Computed values

At the DD-r2SCANH with spin-orbit coupling level, silver metasilicate (Cmc21) shows a theoretical bandgap of 2.51 eV. According to DFT (r2SCAN), Be3CrN4 (P-43m) has an incompressibility of 209 GPa. According to GW (G0W0@r2SCAN), Rh3Pa3Sb4 (I-43d) (start: r²SCAN) has a theoretical bandgap of 0.84 eV. According to r2SCAN+rVV10, Rh2Pb3Se3 (R-3) has a formation enthalpy of -0.41 eV atom⁻¹.